Te₂SO₇ (#31) was studied in r²SCAN+rVV10, where its electron mass (along c) equals 1.6 m_e, its electron mass (along a) equals 1.6 m_e and its electron mass (along b) equals 2.4 m_e.
Within r²SCAN+rVV10, K₃Fe₂Se₄ (#62) is found to have an electron mass (along b) of 4.7 m_e, an electron mass (along a) of 10 m_e and an electron mass (along c) of 13 m_e.
Y₃FeAlS₇ (#173) was studied in r²SCAN, where its electron mass (along c) equals 1.9 m_e.
GdLu₃S₆ (#11) was studied in r²SCAN, where its electron mass (along b) equals 0.39 m_e, its electron mass (at 12° from the normal to the ab plane) equals 0.95 m_e and its electron mass (at 12° from a) equals 1.7 m_e.
Ag2SeF6 (C2/m) was studied in r²SCAN, where its electron mass (along b) equals 0.79 m_e, its electron mass (at 2° from c) equals 1.5 m_e and its electron mass (at 2° from the normal to the bc plane) equals 2.6 m_e.
beta-chromium(III) phosphate was studied in r²SCAN+U, where its electron mass (along c) equals 2.2 m_e, its electron mass (along b) equals 3.4 m_e and its electron mass (along a) equals 3.5 m_e.
Within r²SCAN+rVV10, C₁₀H₁₀O₂S₂ (#4) is found to have an electron mass (along b) of 4.1 m_e, an electron mass (at 2° from the normal to the bc plane) of 5.5 m_e and an electron mass (at 2° from c) of 16 m_e.
TbTmS₄ (#8) was studied in r²SCAN, where its electron mass (at 7° from [10−1]) equals 0.21 m_e, its electron mass (along b) equals 0.80 m_e and its electron mass (at 18° from [101]) equals 1.1 m_e.
KMnVS3 (Cmcm) was studied in r²SCAN, where its electron mass (along c) equals 0.47 m_e and its electron mass (along a) equals 0.87 m_e.
Within r²SCAN, Ag₂FeGeSe₄ (#31) is found to have an electron mass (along c) of 0.42 m_e, an electron mass (along a) of 0.52 m_e and an electron mass (along b) of 0.56 m_e.
LaCuZr2N4 (Cmcm) was studied in r²SCAN, where its electron mass (along a) equals 0.45 m_e, its electron mass (along b) equals 1.2 m_e and its electron mass (along c) equals 3.2 m_e.
Within r²SCAN, Y₃AlS₆ (#36) is found to have an electron mass (along a) of 0.35 m_e, an electron mass (along b) of 1.8 m_e and an electron mass (along c) of 3.1 m_e.
Within r²SCAN, Ca₅Ge₃O₁₁ (#2) is found to have an electron mass (at 37° from the normal to the bc plane) of 0.46 m_e, an electron mass (at 12° from c) of 0.50 m_e and an electron mass (at 40° from b) of 0.51 m_e.
Within r²SCAN+U, Sr₂HfVO₆ (#12) is found to have an electron mass (along a) of 0.78 m_e and an electron mass (along b) of 0.80 m_e.
Ra₃SrTe₄ (#65) was studied in r²SCAN+rVV10, where its electron mass (along b) equals 0.38 m_e, its electron mass (along a) equals 0.44 m_e and its electron mass (along c) equals 0.44 m_e.
Within r²SCAN, Ho₃SbO₃ (#12) is found to have an electron mass (along [101]) of 1.7 m_e, an electron mass (along b) of 2.8 m_e and an electron mass (at 6° from [10−1]) of 12 m_e.
Ra₂Ca₂Sb₂O (#139) was studied in r²SCAN+rVV10, where its electron mass (in the ab plane) equals 0.17 m_e and its electron mass (along c) equals 1.1 m_e.
RbPu₂F₇ (#65) was studied in r²SCAN, where its electron mass (along b) equals 9.8 m_e, its electron mass (along c) equals 18 m_e and its electron mass (along a) equals 24 m_e.
Within r²SCAN+rVV10, NaCaRuCl₆ (#163) is found to have an electron mass (in the ab plane) of 39 m_e and an electron mass (along c) of 21 m_e.
CrSO4·5H2O (P-1) was studied in r²SCAN+U+rVV10, where its electron mass (at 8° from [110]) equals 27 m_e.
Within r²SCAN+rVV10, KLaSe₂ (#166) is found to have an electron mass (in the ab plane) of 0.64 m_e and an electron mass (along c) of 0.69 m_e.
NiPO₄ (nickel(III) phosphate) (#33) was studied in r²SCAN+U, where its electron mass (along c) equals 16 m_e and its electron mass (along b) equals 39 m_e.
LiTlPbO4 (Imma) was studied in r²SCAN, where its electron mass (along a) equals 0.32 m_e, its electron mass (along c) equals 0.33 m_e and its electron mass (along b) equals 0.34 m_e.
Within r²SCAN+rVV10, Er₂OBr₃ (#12) is found to have an electron mass (along b) of 0.94 m_e, an electron mass (at 2° from a) of 0.95 m_e and an electron mass (at 2° from the normal to the ab plane) of 8.0 m_e.